When ScInS3 [Fddd] is calculated with r2SCAN+rVV10, the formation energy per atom is -1.44 eV per atom.